First-principles data

* CuGaCl4 [P2/m]: DFT-HSE06 calculated minimum direct energy gap 2.324 eV
* Pb9Si7 [Cm]: AM05 near-Fermi-level density of states (DOS, window half-width ≈ 0.4 eV) 0.218 states/eV per atom
* SnGeSi4N8 [Pm], +1.2% uniaxial strain along [100]: DFT-PBE atomic volume 12 Å3/atom
* Ca3NCl3 [Pm-3m]: PBE+D3(BJ) atomic volume 22 Å3/atom
* ordered Si0.5Ge0.5 [R-3m], under biaxial strain of +0.5% in the (0001) plane: DFT-PBEsol energy difference ΔE with respect to the unstrained lattice 0.654 meV per atom, mean in-plane stress (negative in compression) 0.956 GPa
* SrPbTi2O6 [Fm-3m], lattice parameters set to BaSrTi2O6 values: DFT-PBEsol polycrystalline shear modulus in the Voigt-Reuss-Hill approximation 99.96 GPa, Young's modulus E in the Hill approximation 250.7 GPa, elastic stiffness constant C11 298.8 GPa, elastic stiffness constant C12 105.2 GPa, elastic stiffness constant C44 102.1 GPa
* SiO2 [P6222], P = 9 GPa: PBE+D3(BJ) (remark: doubtful: it includes the strain energy of another functional's geometry) enthalpy difference with respect to the P3121 structure 109.7 meV per atom
* InSe, 2D sheet: HSE06@PBE calculated minimum direct energy gap 2.468 eV